We ran r²SCAN on Ca2ZrS4 (Pbam, #55) (at 300 K) and found that its force from third-order IFCs as % of that from second-order IFCs at classical thermal displacements is 19, its four-phonon scattering as a percentage of all scattering of heat-carrying phonons is 16 and its 100 × κ_C/(κ_P + κ_C) is 14.
When In2TiO5 (Pnma, #62) is calculated with r²SCAN, the heat capacity per unit mass at 300 K is 0.439 J/g·K.